DFT results

crystal & symmetry & case & functional & remark & result \\
\hline
ScFe3C & Pm-3m & - & r²SCAN & - & formation energy 0.0 eV per atom \\
Cu$_{3}$Co$_{2}$Y & Pmma & - & r²SCAN & the magnetic order is undecided & magnetic moment 0.4 μB per atom \\
SnGaZnSb$_{3}$ & C222 & - & r²SCAN+rVV10 & - & density 5.68 g/cm³; energy above competing phases 5 meV/atom; cohesive energy 2.88 eV/atom \\
RuPd15Be16 & Fm-3m & - & r²SCAN & - & density 8.64 g/cm³; energy above competing phases -8 meV/atom; cohesive energy 4.60 eV/atom; states at Fermi level 0.22 per eV per atom \\
FeTi$_{5}$Sb$_{3}$ & P6$_{3}$/mcm & (21$\bar{3}$0) face & r²SCAN & perhaps lowered by a distortion & surface energy 1.2 J/m² \\
Ni$_{3}$NaO$_{6}$ & Cm & - & r²SCAN+U+rVV10 & - & density 4.35 g/cm³; energy above competing phases 43 meV/atom \\
yttrium phosphide & F$\bar{4}$3m & - & r²SCAN+rVV10 & - & magnetic moment 0.0 μB per atom \\
GeS$_{3}$ & C2/m & - & r²SCAN+rVV10 & - & formation energy -0.3 eV per atom \\